First-principles data

formula & symmetry & theory & computed band gap E$_g$ [eV] \\
\hline
cubic HfRuTe & F$\bar{4}$3m, cubic & HSE12 & 1.00 \\